DFT results

Task: estimate the transition-state theory on r²SCAN+rVV10 result for the reaction Ge-O-H* + AlMe3 → Ge-O-AlMe2* + CH4 (next cycle's ligand exchange; following O-H* + GeCl4 → O-GeCl3* + HCl and then O-GeCl3* + H2O → O-GeCl2(OH)* + HCl and then O-GeCl2(OH)* + H2O → O-GeCl(OH)2* + HCl and then O-GeCl(OH)2* + H2O → O-Ge(OH)3* + HCl; the grafted Ge is bonded to one O of the surface) on OH-terminated α-cristobalite SiO2(101) with 4.9 OH nm⁻² as single silanols (1.63 nm² cell) (remark: this method missed its lab check on barriers).
Answer: log10(k/s⁻¹) from the adsorbed state at 100 °C 7.2, log10(k/s⁻¹) from the adsorbed state at 200 °C 8.4, log10(k/s⁻¹) from the adsorbed state at 300 °C 9.3 and log10(k/s⁻¹) from the adsorbed state at 400 °C 9.9

Q: What does LC-ωPBE-D3(BJ)/SMD//B3LYP-D4 give for hydrolysis of the In–As bond in the InAs cluster model In(OH)2(H2O)-AsH2 by H2O in aqueous solution (1 further explicit water, in pure water, hydrolysis) (remark: this method missed its lab check; the metal has fewer neighbors than in many solids, so may react far more easily than its film; the metal may hold too few waters; ωB97M-V's barriers on metals are below measured ones)?
A: The ΔG‡ at 25 °C (maximum rise in G from the reactants or any prior minimum) is 87.2 kJ mol⁻¹ and the base-10 logarithm of the per-bond Eyring rate (s⁻¹) in neat water at 25 °C is -2.5.

Task: estimate the r²SCAN+rVV10 result for the band of the wag of NH2 bonded to Hf and Si (mixed with the Si-N stretch of NH bonded to Hf and Si; the higher in wavenumber of 2 such; 2 modes per cell) at the reacting site after the step N-H* + N-HfCl3* → (N)2HfCl2* + HCl (earlier: HfCl4 binds at N-H and loses Cl as HCl) on β-Si3N4(0001) with 6.0 NH2 and 6.0 NH per nm² (1.5 nm² cell) (remark: such values missed their lab check in r2SCAN+rVV10; the product may have lower forms).
Answer: intensity-weighted band centre (harmonic) 873 1/cm

Q: What does harmonic transition-state theory on RPBE//rev-vdW-DF2 give for the reaction Hf(cyclo[CCHCHCHCH])(Cp)* → Hf(Cp)* + cyclo[CCHCHCHCH]* on Hf/N-terminated HfN(100) (remark: DFT didn't follow the whole path)?
A: The log10 kf(200 °C) in s⁻¹ is -3.3, the log10 kf(300 °C) in s⁻¹ is -0.5, the log10 kf(400 °C) in s⁻¹ is 1.4 and the log₁₀(k_−1/s⁻¹), reverse step, per site with θ = 1 for each reacting adsorbate, T = 300 °C is 6.4.

Q: What does r²SCAN+rVV10 give for the reaction Si-CH3 + CH3OH → Si-OCH3 + CH4 of one molecule with one Si-CH3 bond in organosilicate glass (SiCOH) with one methyl group to three Si (modelled as Si30C10O55H30) (at one 1.83 Å bond picked for a low product, with the attacked Si bonded to 3 O and 1 C, and the leaving C to 3 H and 1 Si at angles of 110°, 111° and 112° to the bond, with the molecule beside it, before it reacts) (remark: the glass is a bond-switching model)?
A: The distance between the attacked Si and the leaving C is 1.83 Å, the Si–O distance (attacked atom to the molecule's O) is 4.85 Å, the internuclear distance r from the transferred H to the O of the attacking molecule is 0.97 Å and the C···H distance (leaving atom to transferred atom) is 3.48 Å.

Task: estimate the r²SCAN on HSE06 geometries result for C on O's site next to Y on Zr's site in monoclinic ZrO2 (P21/c) (charge 0, spin 1/2, on the O site with 3 Zr at a mean 2.09 Å, about C1 symmetry, nucleus: Zr with 7 O at 2.04 to 2.28 Å, 3.17 Å from the atom with the most spin).
Answer: ⁹¹Zr quadrupole coupling constant CQ -29.6 MHz and atomic spin population (Voronoi partitioning) 0.013 electrons

Q: What does HSE06 ΔSCF on r²SCAN+rVV10 geometries give for a surface O atom (bonded to 2 Ta, and to Si of the adsorbate; 1.8 Å below the adsorbate-free surface's top heavy atom) beside reacted SiMe3Cl (split into C3H9Si (on O) and Cl (with no bond to the surface)) on amorphous Ta2O5 surface with OH at an areal density of 4.7 nm⁻² (coverage 0.79 per nm²) (remark: its lab check passed, but had no case like this; one small patch, and a learned potential made the glass; the surface is metastable, as it has a lower form; other products may be lower)?
A: The O 1s binding energy (referenced to the vacuum level of the adsorbate-free surface, calibrated to one measured line) is 535.74 eV and the O 1s core-level shift with respect to the substrate line is 0.43 eV.

Task: estimate the LC-ωPBE-D3(BJ)/SMD//B3LYP-D4 result for the aqueous cleavage of the Zn-O bond of Zn(OH)(H2O)2-OZn(OH)(H2O)2 (a cluster model of an oxide of In, Ga, Zn or Sn, such as IGZO or ITO) by acetic acid (3 further explicit waters, etchant at 1 mol/L, an alternative to the lowest path found, a path on which the metal first binds the new group) (remark: this method missed its lab check; the metal has fewer neighbors than in many solids, so may react far more easily than its film; the metal may hold too few waters; ωB97M-V's barriers on metals are below measured ones; forms with a further bridge, which can be much lower, were left out).
Answer: ΔG‡ at 25 °C (maximum rise in G from the reactants or any prior minimum) 27.7 kJ mol⁻¹

Q: What does r²SCAN on HSE06 geometries give for Mg on In's site next to Si on In's site in bixbyite In2O3 (Ia-3) (charge +1, spin 1/2, on the In site with 6 O at a mean 2.18 Å and the In site with 6 O at a mean 2.19 Å, about C1 symmetry, nucleus: O with 4 In at 2.13 to 2.23 Å, 2.67 Å from the atom with the most spin) (remark: a lower, rearranged state exists; in a test radical the isotropic part was over 25% off the all-electron value)?
A: The ¹⁷O isotropic hyperfine coupling constant is -7.11 MHz and the electron–nuclear dipolar coupling constant T for ¹⁷O (A∥ = A_iso + 2T) is -10.1 MHz.

Task: estimate the r²SCAN+rVV10//rev-vdW-DF2 result for the formation of SiH2I* and I* from SiH2I2* on the Ni/Si-terminated NiSi(111) slab with Cl preadsorbed at an areal density of 6.9 nm⁻² (1.16 nm² cell) (remark: not checked against measurements; it may split as it lands).
Answer: ΔrE for separately adsorbed species -0.52 eV

Q: What does HISS give for a nearest-neighbor Mg_{Ga}–Li_{Ga} pair in GaN (gallium nitride) (net spin 1 μB at charge 0 and 2 μB at charge -1, in a metastable form at charge 0) (remark: may be a broken-symmetry spin state; such values missed their lab check)?
A: The vertical transition energy for radiative electron capture, initial charge state 0 is 2.40 eV and the vertical excitation energy from the VBM to the defect level, initial charge state 0 is 1.66 eV.

Q: What does HSE06 (relaxed in HSE06) give for amorphous gallium zinc oxide (5:1 Ga:Zn) with one O replaced by N (at an O site originally bonded to Ga at 1.84 Å, Ga at 1.86 Å, Ga at 2.01 Å) (remark: a learned potential made the glass; not checked against measurements, and a related check on crystals missed; one site in one model; may include the glass's own relaxation; includes a lasting rearrangement of the glass)?
A: The effective correlation energy U is 0.76 eV.